DFT results

crystal  system  theory  remark  result
amorphous In-Zn oxide (In:Zn = 1:3)  Zn atom (bonded to 4 O; 3.43 Å from the defect) at an O vacancy holding one H (charge -1; as H on metal; the missing O was bonded to 3 In and 1 Zn; nearest metals In at 1.7 Å, Zn at 2.0 Å, Zn at 2.2 Å, Zn at 2.7 Å and Zn at 3.0 Å)  LAK on r2SCAN geometries  such values missed their lab check; a learned potential made the glass; it may ionize in a larger cell; metals trap two of the electrons, and in HSE06 such forms are almost never as stable as charge +1  ⁶⁷Zn quadrupole coupling C_Q (eQV_zz/h) -8.7 MHz
amorphous Ga-Zn oxide (Ga:Zn = 1:5)  Zn atom (bonded to 4 O; 3.75 Å from the defect) at an O vacancy holding one H (charge -1; as H on metal; the missing O was bonded to 4 Zn; nearest metals Zn at 1.4 Å, Zn at 1.6 Å, Zn at 1.8 Å, Zn at 2.2 Å and Zn at 3.6 Å)  LAK on r2SCAN geometries  such values missed their lab check; a learned potential made the glass; metals trap two of the electrons, and in HSE06 such forms are almost never as stable as charge +1; the sign means little, as η is near 1  ⁶⁷Zn quadrupole coupling C_Q (eQV_zz/h) 25.9 MHz
amorphous In-Ga-Zn oxide (In:Ga:Zn = 4:2:3)  Zn atom (bonded to 5 O at 2.02 to 2.20 Å), defect-free, quenched sample 1  r²SCAN  such values missed their lab check; a learned potential made the glass  ⁶⁷Zn quadrupole coupling C_Q (eQV_zz/h) 14.6 MHz; electric field gradient asymmetry parameter 0.52
amorphous In-Ga-Zn-O (In:Ga:Zn = 1:1:4)  Zn atom (bonded to 5 O; to 4 O without the defect; 2.98 Å from the defect) at interstitial H (charge -1; as a hydroxyl; nearest metals Ga at 2.4 Å, Zn at 2.5 Å, Zn at 2.6 Å, Ga at 2.8 Å and Ga at 3.0 Å)  LAK on r2SCAN geometries  such values missed their lab check; a learned potential made the glass; it may ionize in a larger cell; metals trap two of the electrons, and in HSE06 such forms are almost never as stable as charge +1  ⁶⁷Zn quadrupole coupling C_Q (eQV_zz/h) -24.9 MHz
amorphous InGaZnO4  Zn atom (bonded to 3 O; 3.54 Å from the defect) at an O vacancy (charge 0; the missing O was bonded to 2 Ga and 1 Zn; nearest metals Ga at 1.3 Å, Zn at 1.9 Å, Ga at 2.5 Å, Ga at 3.1 Å and Zn at 3.4 Å)  HSE06 on r2SCAN geometries  such values missed their lab check; a learned potential made the glass  ⁶⁷Zn quadrupole coupling C_Q (eQV_zz/h) 52.8 MHz
amorphous In-Ga-Zn-O (In:Ga:Zn = 10:1:1)  Zn atom (bonded to 4 O at 1.92 to 2.06 Å), undefected host, quenched structure no. 2  r2SCAN with semicore states  such values missed their lab check; a learned potential made the glass  ⁶⁷Zn quadrupole coupling C_Q (eQV_zz/h) 21.6 MHz
amorphous In-Ga-Zn-O (In:Ga:Zn = 2:1:2)  Zn atom (bonded to 5 O; 2.69 Å from the defect) at interstitial H (charge -1; as a hydroxyl; nearest metals Ga at 2.4 Å, Zn at 2.4 Å, Zn at 2.6 Å, Zn at 2.7 Å and Zn at 2.9 Å)  HSE06 on r2SCAN geometries  such values missed their lab check; a learned potential made the glass; metals trap two of the electrons, and in HSE06 such forms are almost never as stable as charge +1; includes a lasting rearrangement of the glass  ⁶⁷Zn quadrupole coupling C_Q (eQV_zz/h) -20.3 MHz
amorphous In-Ga-Zn-O (In:Ga:Zn = 1:1:2)  Zn atom (bonded to 5 O; 3.60 Å from the defect) at an O vacancy (charge 0; the missing O was bonded to 2 In and 2 Zn; nearest metals Zn at 1.7 Å, In at 1.7 Å, In at 2.3 Å, Zn at 3.0 Å and Ga at 3.5 Å)  r²SCAN  such values missed their lab check; a learned potential made the glass; the structure isn't a minimum in HSE06  ⁶⁷Zn quadrupole coupling C_Q (eQV_zz/h) 9.4 MHz; electric field gradient asymmetry parameter 0.65
amorphous In-Ga-Zn-O (In:Ga:Zn = 5:1:6)  Zn atom (bonded to 5 O at 1.97 to 2.10 Å), undefected host, quenched structure no. 4  r²SCAN  such values missed their lab check; a learned potential made the glass; the sign means little, as η is near 1  ⁶⁷Zn quadrupole coupling C_Q (eQV_zz/h) 21.5 MHz; electric field gradient asymmetry parameter 0.90
a-GaZnO (Ga:Zn = 1:1)  Zn atom (bonded to 4 O at 1.90 to 2.22 Å), undefected host, quenched structure no. 2  r²SCAN  such values missed their lab check; a learned potential made the glass; the sign means little, as η is near 1  ⁶⁷Zn quadrupole coupling C_Q (eQV_zz/h) 28.6 MHz; electric field gradient asymmetry parameter 0.98
amorphous In-Ga-Zn oxide (In:Ga:Zn = 2:2:1)  Zn atom (bonded to 4 O at 1.96 to 2.06 Å), defect-free, quenched sample 2  r²SCAN  such values missed their lab check; a learned potential made the glass  ⁶⁷Zn quadrupole coupling C_Q (eQV_zz/h) 13.0 MHz; electric field gradient asymmetry parameter 0.61
a-InZnO (In:Zn = 1:2)  Zn atom (bonded to 4 O at 1.88 to 2.07 Å), undefected host, quenched structure no. 2  HSE06 on r2SCAN geometries  such values missed their lab check; a learned potential made the glass  ⁶⁷Zn quadrupole coupling C_Q (eQV_zz/h) -33.4 MHz
amorphous In-Ga-Zn oxide (In:Ga:Zn = 3:1:2)  Zn atom (bonded to 4 O; 2.90 Å from the defect) at interstitial H (charge -1; as H on metal; nearest metals In at 1.7 Å, Ga at 1.9 Å, Zn at 2.9 Å, Ga at 3.0 Å and Ga at 3.2 Å)  r²SCAN  such values missed their lab check; a learned potential made the glass; usually not the lowest form at this charge  ⁶⁷Zn quadrupole coupling C_Q (eQV_zz/h) 21.5 MHz; electric field gradient asymmetry parameter 0.56
a-GaZnO (Ga:Zn = 1:2)  Zn atom (bonded to 4 O at 1.94 to 2.00 Å), undefected host, quenched structure no. 1  r²SCAN  such values missed their lab check; a learned potential made the glass  ⁶⁷Zn quadrupole coupling C_Q (eQV_zz/h) 16.2 MHz; electric field gradient asymmetry parameter 0.19
amorphous In-Ga-Zn-O (In:Ga:Zn = 1:3:6)  Zn atom (bonded to 4 O; to 5 O without the defect; 2.87 Å from the defect) at interstitial H (charge -1; as H on metal; nearest metals Zn at 1.7 Å, Zn at 1.7 Å, Zn at 2.9 Å, Ga at 3.0 Å and Zn at 3.3 Å)  LAK on r2SCAN geometries  such values missed their lab check; a learned potential made the glass; usually not the lowest form at this charge; includes a lasting rearrangement of the glass; the sign means little, as η is near 1  ⁶⁷Zn quadrupole coupling C_Q (eQV_zz/h) -22.3 MHz
amorphous In-Ga-Zn-O (In:Ga:Zn = 2:1:1)  Zn atom (bonded to 4 O at 1.90 to 2.08 Å), undefected host, quenched structure no. 7  HSE06 on r2SCAN geometries  such values missed their lab check; a learned potential made the glass  ⁶⁷Zn quadrupole coupling C_Q (eQV_zz/h) -22.0 MHz